Calculated properties

Task: estimate the r²SCAN result for YN (yttrium mononitride) [P6₃/mmc, No. 194].
Answer: formation enthalpy -1.9 eV atom⁻¹
When YN (fcc, Fm-3m) is measured, the formation enthalpy is -71.5 kcal/mol (298 K).

Q: What does r²SCAN give for SrNi2C2 [Pm]?
A: The formation enthalpy is -0.1 eV atom⁻¹.

Task: estimate the r²SCAN result for Ni₂AlZr₂N₅ [Pm, No. 6].
Answer: formation enthalpy -1.1 eV atom⁻¹

Q: What does r2SCAN+rVV10 give for Mg₃Rh₂Sb₄ [Cc, No. 9]?
A: The formation enthalpy is -0.4 eV atom⁻¹.

Q: What does r²SCAN give for Ba₂NiAs₂ [C2/m, No. 12]?
A: The formation enthalpy is -1.0 eV atom⁻¹.

Task: estimate the HSE result for Ni₅Cm₄Hf₅Ge₄As₂F₁₀ [R3m, No. 160].
Answer: formation enthalpy -2.3 eV atom⁻¹

Q: What does r2SCAN+rVV10 give for CuSnP [Pnma, No. 62]?
A: The formation enthalpy is 0.0 eV atom⁻¹.

Task: estimate the r2SCAN+rVV10 result for Tl3GaSb4 [Pm].
Answer: formation enthalpy 0.0 eV atom⁻¹

Task: estimate the r²SCAN result for TaV₂In [Pm3̄m, No. 221].
Answer: formation enthalpy -0.1 eV atom⁻¹

Q: What does r2SCAN+rVV10 give for Sn₂O [P2₁/c, No. 14]?
A: The formation enthalpy is -0.9 eV atom⁻¹.

Task: estimate the r2SCAN+rVV10 result for YC₃N₅ [P2₁/m, No. 11].
Answer: formation enthalpy -0.5 eV atom⁻¹

Q: What does r²SCAN give for V₃In₂Sn₅ [Amm2, No. 38]?
A: The formation enthalpy is 0.1 eV atom⁻¹.